Calculated properties

With HSE06, we obtain for Y-P co-doped m-HfO2 (P21/c), 6.25 cat% Y and 6.25 cat% P (fully relaxed Hf28Y2P2O64 supercell, one special quasi-random structure) (remark: not checked against measurements) a shortest edge of the pseudocubic cell of 5.156 Å, a middle edge of the pseudocubic cell of 5.179 Å and a longest edge of the pseudocubic cell of 5.372 Å.

Calculations on B on C's site next to O on C's site in C (space group Fd-3m) (charge 0, spin 1/2, about Cs symmetry, nucleus: O with 2 C at 1.48 Å and 1 B at 1.58 Å, part of the defect, 2.1 Å from the atom with the most spin) with HSE06 yield an isotropic ¹⁷O hyperfine coupling a of -165 MHz, an axial ¹⁷O hyperfine coupling b (A∥ = a + 2b) of -13.3 MHz, a quadrupole coupling eQVzz/h of ¹⁷O of 11.6 MHz, a field-gradient asymmetry η of 0.59, a net spin on the atom (in its Voronoi cell) of 0.091 electrons and a net s spin on the atom (in its PAW sphere) of 0.017 electrons.

Calculations on gaseous InHFCl (name: chlorofluorohydridoindium) with G0W0@ωB97X-D3(BJ)//ωB97X-D3(BJ) yield a binding energy of occupied level 1 (counted from the highest, with levels of like energy grouped) of 11.8 eV.

Calculations on interstitial O near the interface of SiO2 on Si3N4 (0.5 Å into the amorphous SiO2 from interface 2, bonded to 2 Si at charge +2, bonded to 2 Si at charge -2) with HSE06 (remark: one site in one model; shallow levels aren't counted; includes a wider rearrangement of the stack; the defect moves or rebonds away from this site; its depth differs with its charge) yield a stable charge with the Fermi level at the VBM of amorphous Si3N4 of 2 e and a stable charge with the Fermi level at the CBM of amorphous Si3N4 of -2 e.

Calculations on an ordered monolayer of the carboxylic acid C7HF5O2 (R-COOH → RCOO* + ½ H2, R = pentafluorophenyl) on clean silver (111) surface (molecular coverage 3.47 nm⁻², 2 per periodic cell) with rev-vdW-DF2 (remark: this kind of calculation missed its lab check; such tilts were far too large) yield a mean tilt of the tails from the surface normal of 37 degrees.

Calculations on an N vacancy with added O near the interface of Si3N4 on the polar faces of Al0.25Ga0.75N (in Al0.25Ga0.75N, 3.9 Å from the metal-polar Al0.25Ga0.75N(0001)/Si3N4 interface (no. 1)) with HSE06 (remark: one site in one model) yield a net spin moment (charge state -1) of 0.00 μB, a length of the O atom's shortest bond, to Ga (charge state -1) of 1.840 Å and an intrinsic atomic orbital (IAO) charge of the O atom (charge state -1) of -0.75 e.

Calculations on vacancy-compensated, anion-doped Pca2₁ HfO2 with N on 3.12% of anion sites and 1.56% of O sites empty ((111) film at +2% biaxial strain (Hf32O61N2 cell), uniform switching through the Pbcm phase, oxygen moving across the cation layers) with PBEsol (remark: not checked against measurements) yield a switching barrier of 181.0 meV per formula unit, an energy of the reversed state relative to the start, with the dopants left in place of 15.3 meV per formula unit and a spontaneous polarization (half the charge switched along c) of 70.3 μC/cm².

With rev-vdW-DF2, we obtain for the band of the bend of SiH bonded to three Si (4 modes per cell) at the reacting site after the step Ga(CH3)3(g) → Ga(CH3)2* + CH3* (at two bonded surface atoms (bare Si and bare Si)) on otherwise H-covered Si(110) (1.3 nm² cell) (remark: not checked against measurements; the product may have lower forms) an infrared intensity (per cell, field normal to the surface) of 3.3 km/mol.